First-principles data

We ran HSE on VCr2Mg28CaO32 in Fmm2, orthorhombic (remark: the magnetic order is undecided) and found that its net moment is 0.08 μB per atom.

When FeMnSiO5 in Pnnm, orthorhombic is calculated with r²SCAN+U, the net moment is 0.00 μB per atom.

When bismuth tetrathiophosphate (BiPS4) in Ibca, orthorhombic is calculated with r²SCAN+rVV10, the net moment is 0.00 μB per atom.

When VTi15O24 in P1, triclinic is calculated with r²SCAN (remark: the magnetic order is undecided), the net moment is 0.05 μB per atom.

We ran r²SCAN+U on SnV3O9 in Cc (remark: the magnetic order is undecided) and found that its net moment is 0.08 μB per atom.

We ran r²SCAN+rVV10 on vacancy-ordered double perovskite rubidium hexachlorozirconate in Fm-3m, cubic and found that its net moment is 0.00 μB per atom.

When Cu8Ni4Sr in I4/mmm, tetragonal is calculated with r²SCAN, the net moment is 0.00 μB per atom.

We ran r²SCAN on W15TaB16 in C2, monoclinic and found that its net moment is 0.00 μB per atom.

We ran GGA-PBEsol on HfPt2Si in Cmcm, orthorhombic and found that its net moment is 0.00 μB per atom.

When ScHI2 in P63/mmc is calculated with rev-vdW-DF2, the net moment is 0.00 μB per atom.

We ran r²SCAN on Zn5TeSe4 in I-4m2, tetragonal and found that its net moment is 0.00 μB per atom.

We ran HSE on W2SmTlO8 in C2/c, monoclinic (remark: 4f moments left out) and found that its net moment is 0.00 μB per atom.